Computed values

crystal, case, theory, mean length of the Ga atom's bonds to the host (in the top atomic layer) [Å], mean length of the Ga atom's bonds to the host (in the second atomic layer) [Å], mean length of the Ga atom's bonds to the host (in the third atomic layer) [Å], mean length of the Ga atom's bonds to the host (in the fourth atomic layer) [Å], mean length of the Ga atom's bonds to the host (in the fifth atomic layer) [Å], "mean length of the Ga atom's bonds to the host (in the top atomic layer, without that site's H) [Å]"
H-covered 4H-SiC(11-20), "neutral Ga atom on Si's site, 1.07 nm² cell", r2SCAN+rVV10, 2.05, 2.01, 2.00, 2.00, 2.00, 2.52